stannite CdCu2SiTe4, (001) biaxial strain, ε = +1% | DFT-PBEsol (remark: without LO-TO splitting) | highest-frequency Γ mode without LO–TO splitting: 345 cm-1
yttrium zinc germanide (YZn2Ge) [P4/mmm], (001) biaxial strain, ε = +2.4% | hybrid DFT (HSE06) (remark: without LO-TO splitting) | highest-frequency Γ mode without LO–TO splitting: 199 cm-1
lutetium cobalt iridium germanide (LuCoIrGe2) [I-4m2] | DFT (r2SCAN) (remark: without LO-TO splitting) | highest-frequency Γ mode without LO–TO splitting: 303 cm-1
GaAl3P3Sb [Amm2] | DFT-PBEsol (remark: without LO-TO splitting) | highest-frequency Γ mode without LO–TO splitting: 412 cm-1
Ti-Mo-Ru compound TiMo2Ru [I4/mmm] | DFT-PBEsol (remark: without LO-TO splitting) | highest-frequency Γ mode without LO–TO splitting: 301 cm-1
GeMgS2 [P63mc] | rVV10 (remark: without LO-TO splitting) | highest-frequency Γ mode without LO–TO splitting: 375 cm-1
rubidium chromium sulfide (RbCrS2) [R3m] | DFT (r2SCAN) (remark: without LO-TO splitting) | highest-frequency Γ mode without LO–TO splitting: 332 cm-1
CuTlTe2 [I-42d], -1% biaxial strain in the (001) plane | DFT (r2SCAN) (remark: without LO-TO splitting) | highest-frequency Γ mode without LO–TO splitting: 172 cm-1